DFT results

monoclinic ZrO2 [P21/c], Nb on Zr's site next to Sr on Zr's site by r²SCAN (remark: the host may rearrange around Nb_Zr–Sr_Zr(+1); the host may rearrange around Sr_Zr(0)) => pair binding energy for Nb_Zr^{•} + Sr_Zr^{×} → (Nb_Zr-Sr_Zr)^{•} (> 0 is attractive) 0.17 eV
monoclinic HfO2, In_Hf-Zr_Hf by HSE => pair binding energy for In_Hf^{×} + Zr_Hf^{×} → (In_Hf-Zr_Hf)^{×} (> 0 is attractive) 0.01 eV, pair binding energy for In_Hf′ + Zr_Hf^{×} → (In_Hf-Zr_Hf)′ (> 0 is attractive) 0.02 eV
α-Al2O3, Hf_Al-Zr_Al by r²SCAN (remark: some electrons of Hf_Al–Zr_Al(-3) may be the host's own; some electrons of Hf_Al(-2) may be the host's own) => pair binding energy for Hf_Al′′ + Zr_Al′ → (Hf_Al-Zr_Al)′′′ (> 0 is attractive) 1.91 eV
4H-SiC [P63mc], Mg_Si-O_i by HSE => pair binding energy for Mg_Si^{×} + O_i^{•} → (Mg_Si-O_i)^{•} (> 0 is attractive) 1.73 eV, pair binding energy for Mg_Si^{×} + O_i^{×} → (Mg_Si-O_i)^{×} (> 0 is attractive) 1.81 eV, pair binding energy for Mg_Si′ + O_i^{×} → (Mg_Si-O_i)′ (> 0 is attractive) 1.54 eV, pair binding energy for Mg_Si′′ + O_i^{×} → (Mg_Si-O_i)′′ (> 0 is attractive) 0.30 eV
monoclinic Ga2O3, Be_Ga-Mg_Ga by PBE0 => pair binding energy for Be_Ga^{×} + Mg_Ga^{×} → (Be_Ga-Mg_Ga)^{×} (> 0 is attractive) 0.69 eV, pair binding energy for Be_Ga^{×} + Mg_Ga′ → (Be_Ga-Mg_Ga)′ (> 0 is attractive) 0.05 eV, pair binding energy for Be_Ga′ + Mg_Ga′ → (Be_Ga-Mg_Ga)′′ (> 0 is attractive) -0.37 eV
ordered Hf0.5Zr0.5O2 [Pc], Y_Hf-Y_Hf, ordered alloy phase by r²SCAN (remark: the host may rearrange around Y_Hf–Y_Hf(+1); the host may rearrange around Y_Hf(+1)) => pair binding energy for Y_Hf^{×} + Y_Hf^{•} → (Y_Hf-Y_Hf)^{•} (> 0 is attractive) 0.04 eV
GaN, Mg_Ga-V_Ga by r²SCAN (remark: Mg_Ga–v_Ga(-4) may not be converged; Mg_Ga–v_Ga can rearrange into a lower defect) => pair binding energy for Mg_Ga′ + V_Ga′′′ → (Mg_Ga-V_Ga)′′′′ (> 0 is attractive) -1.42 eV
α-quartz SiO2 [P3221], B on Si's site next to B on Si's site by HSE => pair binding energy for B_Si′ + B_Si^{×} → (B_Si-B_Si)′ (> 0 is attractive) 0.67 eV, pair binding energy for B_Si′ + B_Si′ → (B_Si-B_Si)′′ (> 0 is attractive) -1.37 eV